Simulation summary

Compound	Symmetry	System	Method	Remark	Result
CdBeMgSe₃	Cc	-	PBEsol	-	enthalpy of formation -0.83 eV atom⁻¹
PtHf₃S₄Te₄	P2/m	2D form, 1 layer thick	r2SCAN+D3(BJ)-ATM	-	theoretical bandgap energy 0.00 eV
TiRb₂BrCl₅	I4mm	-	HSE06	-	modulus of rigidity (Hill average) 5.85 GPa; aggregate Young's modulus Y (VRH) 14.92 GPa; energy relative to the composition-weighted average of Rb₂TiBr₆ and Rb₂TiCl₆ in their Fm-3m forms 1.680 meV atom⁻¹; νH 0.276; polycrystalline longitudinal elastic wave velocity vl 2.536 km s⁻¹; polycrystalline transverse sound velocity 1.412 km s⁻¹
β-MoSi₂	P6₂22	Mn at the Si position (Mn_Si), substitution level 1/18	r2SCAN	doubtful: the moment doesn't fit the electron count, so bands are partly filled on this k-mesh	net spin magnetization integrated over the cell 3.977 Bohr magnetons; highest spin moment of any atom 3.641 Bohr magnetons